Computed values

1. a-InGaZnO4 (cooling rate 270 K/ps), Ga atom (bonded to 4 O; 3.72 Å from the defect) at an O vacancy (charge 0; the missing O was bonded to 2 In and 1 Zn; nearest metals Zn at 1.7 Å, In at 1.8 Å, In at 2.3 Å, Ga at 3.2 Å and Ga at 3.2 Å): LAK on r²SCAN geometries (remark: such values missed their lab check; a learned potential made the glass) ⁷¹Ga C_Q 19.9 MHz